Simulation summary

Task: estimate the r2SCAN+D3(BJ)-ATM result for a neutral In-site vacancy (site 1 of 3) in rhombohedral Sc2In3N5 (scandium indium nitride) (R3m, No. 160) (30-atom cell).
Answer: net spin magnetic moment per cell 3 μB and maximum site-projected spin moment 0.787 μB

Q: What does r2SCAN give for an Ag-for-Ir substitution in hexagonal intermetallic Ti2IrAl3 (P63/mmc, No. 194) (1 in 6) (remark: doubtful)?
A: The net spin magnetic moment per cell is 14.92 μB.

Q: What does PBEsol give for V substituting for Ge in chalcopyrite CdGeP2 (I-42d) (1 in 8)?
A: The net spin magnetic moment per cell is 1 μB and the maximum site-projected spin moment is 0.849 μB.

Task: estimate the LDA result for a Cl-for-S substitution (next to 3 Ti) in trigonal Hf2 S4 Se2 Ti1 (P-3m1, No. 164) (25% Cl).
Answer: net spin magnetic moment per cell 0.920 μB and maximum site-projected spin moment 0.643 μB